{"formula": "gaseous (SiMe2O)3⁺", "case": "doublet, cation of: hexamethylcyclotrisiloxane", "xc": "ωB97X-D3(BJ)", "min. Hirshfeld spin on one CH3 group": 0.00, "highest Hirshfeld spin density on any one CH3 group": 0.65, "lowest Hirshfeld spin population on a single Si atom": 0.00, "highest silicon atomic spin population (Hirshfeld)": 0.12, "lowest Hirshfeld spin population on a single O atom": 0.00, "highest oxygen atomic spin population (Hirshfeld)": 0.06}